First-principles data

Compound & Symmetry & System & Functional & Calculated bandgap energy [eV] \\
\hline
Zr2Ag4Zn3(001) slab & No. 69 & 6.7 Å film & PBEsol & 0.0 \\